{"compound": "KNbOBr₄", "space_group": "C2", "method": "r2SCAN+rVV10", "number of 3p electrons per potassium atom in filled states": 6.0, "barycentre of the filled part of the K 3p band referenced to the valence band edge Ev [eV]": -11.90, "number of 4d electrons per niobium atom in filled states": 3.0, "barycentre of the filled part of the Nb 4d band referenced to the valence band edge Ev [eV]": -3.08, "number of 2p electrons per oxygen atom in filled states": 4.7, "barycentre of the filled part of the O 2p band referenced to the valence band edge Ev [eV]": -3.31}